monoclinic TbO(OH), (100) face, terminated by H over 2 O | DFT-r2SCAN | outward displacement of the outermost H atoms relative to the slab centre -0.04 Å